DFT results

rev-vdW-DF2 gives Al in place of one Ti atom 1.8 Å below the Si-terminated C54-TiSi2(111) surface (axes a < b < c) (remark: the clean surface is partly reconstructed) a z(Al) − z(top atoms of clean surface) of -1.11 Å, a Δr(Al) relative to the lattice site of 0.66 Å, a nearest-neighbor Al–Si distance of 2.59 Å, a nearest-neighbor Al–Ti distance of 2.95 Å, a net charge on aluminum (Bader partitioning) of 1.34 e and a maximum host-atom displacement of 0.35 Å.

DFT (r2SCAN) predicts that an O atom (bonded to 1 In, 2 Ga and 1 Zn; to 1 In and 2 Ga without the defect; 2.45 Å from the defect) at interstitial H (charge -1; as H on metal; nearest metals In at 1.8 Å, Ga at 2.1 Å, Ga at 2.6 Å, Ga at 2.8 Å and Ga at 2.8 Å) in a-InGaZnO4 cooled at a rate of 3 × 10¹² K/s (remark: not checked against measurements; a learned potential made the glass; usually not the lowest form at this charge; includes a lasting rearrangement of the glass; without the cell's charged background, about 0.2 eV higher per unit of positive charge; with the core hole its sign may differ) has an initial-state chemical shift of the O 1s binding energy from its mean in the defect-free film of -0.16 eV and a ΔEB(O 1s, initial state) with respect to the same site in the defect-free cell of -0.22 eV.